Simulation summary

r2SCAN+rVV10 gives trigonal TiSiC<sub>2</sub> (No. 156) a direction-averaged hole mass m<sub>h</sub> (harmonic mean) of 0.386 mₑ. LDA (VWN) gives cubic CaZrO<sub>3</sub> (No. 221) a calculated minimum direct band gap of 3.522 eV. MS2 gives ZrTaGe2 (Pmm2) a density of states N(E) averaged over approximately E<sub>F</sub> ± 0.2 eV of 0.443 states/eV per atom and an average band velocity magnitude at E<sub>F</sub> of 5.959 10⁵ m/s. r²SCAN gives hexagonal CoCu<sub>3</sub> (No. 194) a net magnetization of 0.43 μB/atom.